{"formula": "diamond cubic Si", "case": "Cr_i–Ge_Si pair, charge +1, spin 5/2, about C2v symmetry, nucleus: Si with 3 Si at 2.33 to 2.41 Å, 1 Ge at 2.46 Å and 1 Cr at 2.49 Å, 2.49 Å from the atom with the most spin, mean of 2 alike", "xc": "PBEsol on HSE06 geometries", "remark": "the isotropic part lacks core polarization", "isotropic ²⁹Si hyperfine coupling a [MHz]": 4.36, "axial ²⁹Si hyperfine coupling b (A∥ = a + 2b) [MHz]": 1.10}
{"formula": "3C-SiC", "case": "V_C–O_C pair, 3C polytype, charge +1, spin 1/2, about Cs symmetry, nucleus: Si with 4 C at 1.88 to 1.89 Å, 3.05 Å from the atom with the most spin, mean of 2 alike", "xc": "DD-PBE0 on HSE06 geometries", "remark": "the isotropic part lacks core polarization", "isotropic ²⁹Si hyperfine coupling a [MHz]": -16.3, "axial ²⁹Si hyperfine coupling b (A∥ = a + 2b) [MHz]": -2.37}
{"formula": "zincblende Si0.5Ge0.5", "sg": "F-43m, #216", "case": "Cu_Si defect, an ordered alloy, charge -2, spin 1/2, about Cs symmetry, nucleus: Si with 4 Ge at 2.41 Å, 2.41 Å from the atom with the most spin, mean of 2 alike", "xc": "PBEsol on HSE06 geometries", "remark": "the isotropic part lacks core polarization", "isotropic ²⁹Si hyperfine coupling a [MHz]": -13.2, "axial ²⁹Si hyperfine coupling b (A∥ = a + 2b) [MHz]": -2.89}
{"formula": "low quartz (SiO2)", "case": "V_Si–V_O pair, charge -1, spin 1/2, about C1 symmetry, nucleus: Si with 4 O at 1.59 to 1.65 Å, 1.59 Å from the atom with the most spin", "xc": "r²SCAN on HSE06 geometries", "remark": "the isotropic part lacks core polarization", "isotropic ²⁹Si hyperfine coupling a [MHz]": 24.1, "axial ²⁹Si hyperfine coupling b (A∥ = a + 2b) [MHz]": -1.78}
{"formula": "beta-Si3N4", "case": "V_N–Ti_Si pair, charge -3, spin 1, on the N site with 3 Si at a mean 1.74 Å, about Cs symmetry, nucleus: Si with 4 N at 1.66 to 1.76 Å, 3.3 Å from the atom with the most spin", "xc": "hybrid DFT (HSE06)", "remark": "the ground state is unsure; the isotropic part lacks core polarization", "isotropic ²⁹Si hyperfine coupling a [MHz]": -12.8, "axial ²⁹Si hyperfine coupling b (A∥ = a + 2b) [MHz]": -0.89}